DFT results

| Formula | Case | Functional | Remark | Result |
|---|---|---|---|---|
| perovskite BaTiO3 supercell of 8 formula units with 1 Ba replaced by Bi and another 1 by Li | lowest-energy configuration found, relaxed to zero stress, space group P4mm | r2SCAN+rVV10 | not checked against measurements | VBM O fraction 0.99; normalized projection of the CBM onto Ti atoms 0.97 |
| K/Ta co-doped perovskite BaTiO3 (4 K_Ba + 4 Ta_Ti per 8 f.u.) | one quasi-random supercell, relaxed to zero stress, SG Cc | r2SCAN+rVV10 | not checked against measurements | VBM O fraction 0.99; normalized projection of the CBM onto Ta atoms 0.55; normalized projection of the CBM onto Ti atoms 0.39; normalized projection of the CBM onto O atoms 0.05 |
| rock-salt MgO with 2 Zn for Mg in 16 formula units | one quasi-random cell, stress-free, space group Fmmm | r2SCAN+rVV10 | not checked against measurements | VBM O fraction 0.81; VBM Zn fraction 0.17; normalized projection of the CBM onto O atoms 0.48; normalized projection of the CBM onto Mg atoms 0.29; normalized projection of the CBM onto Zn atoms 0.23 |
| perovskite BaTiO3 with 1 Na for Ba and 1 Ta for Ti in 8 formula units | one quasi-random cell, stress-free, space group Cm | r2SCAN+rVV10 | not checked against measurements | VBM O fraction 0.99; normalized projection of the CBM onto Ti atoms 0.78; normalized projection of the CBM onto Ta atoms 0.13; normalized projection of the CBM onto O atoms 0.08 |
| perovskite LaLuO3 | (110) film at +2% biaxial strain, space group Pnma | r2SCAN+rVV10 | not checked against measurements; 4f levels left out | VBM O fraction 0.88; VBM Lu fraction 0.07; VBM La fraction 0.05; normalized projection of the CBM onto La atoms 0.72; normalized projection of the CBM onto Lu atoms 0.25 |
| perovskite SrTiO3 with 2 Ca for Sr and 2 Zr for Ti in 8 formula units | one quasi-random cell, stress-free, space group P1 | r2SCAN+rVV10 | not checked against measurements | VBM O fraction 0.97; normalized projection of the CBM onto Ti atoms 0.88; normalized projection of the CBM onto O atoms 0.07 |